First-principles data

When a 2D slab of ordered MoS₁.₅Te₀.₅ (+1.5% biaxial strain in its plane) is calculated with GGA-PBE, the ionization energy is 5.3 eV.